CuYSb₂ [P4/nmm] by r2SCAN+rVV10 -> elongation of the Wulff shape 1, ECS flatness 1.068, proportion of the equilibrium particle surface occupied by the dominant facet type 20 %, average surface energy γ_avg of the Wulff particle 0.95 J m-2, formation energy E_f of 5 nm NPs -0.553 eV per atom, equilibrium morphology sphericity 0.97
W₂VO₆ [P4₂/mnm] by r²SCAN -> elongation of the Wulff shape 1.12, ECS flatness 1, average surface energy γ_avg of the Wulff particle 1.35 J m-2, formation energy E_f of 5 nm NPs -2.192 eV per atom, proportion of the equilibrium crystal habit covered by {001} faces 0.0 %
Pt₅Ni₆ [P1] by r²SCAN -> elongation of the Wulff shape 1.02, ECS flatness 1.01, average surface energy γ_avg of the Wulff particle 1.869 J m-2, formation energy E_f of 5 nm NPs 0.108 eV per atom, equilibrium morphology sphericity 0.91
TiHf₃N₄ [R3̄m] by r²SCAN -> elongation of the Wulff shape 1, ECS flatness 1.01, proportion of the equilibrium particle surface occupied by the dominant facet type 92.8 %, average surface energy γ_avg of the Wulff particle 1.61 J m-2, formation energy E_f of 5 nm NPs -1.717 eV per atom, equilibrium morphology sphericity 0.82